Computed values

Crystal  Symmetry  Case  Theory  Np IS vs. NpAl₂ [mm/s]
Rb₂CaNpTe₄  P2/m  neptunium-237 Mössbauer spectra  r2SCAN+rVV10  5